At the PBEsol (partly with r²SCAN force constants) + T-matrix and Boltzmann transport level, Li_C in beta-SiC (q = +3, Li relaxed off-site to a vacancy–interstitial-like geometry, no electron–phonon scattering, defect density 1e20 cm⁻³) (remark: the same calculation in r2SCAN missed its lab check on dopants that give free carriers; the defect's scattering is probably a little low; may not be converged in the phonon mesh; from a small supercell, whose images affect the defect strongly) shows a lattice thermal conductivity at 300 K with defect scattering from force-constant changes only of 191 W m-1 K-1.